orthorhombic AgCu3Ni4Co4Al4 (#71) was studied in HSE03 (remark: doubtful), where its mixing enthalpy with respect to Pmmm AlCoNiCu and Pmmm AlCoNiAg equals 5.151 meV atom⁻¹.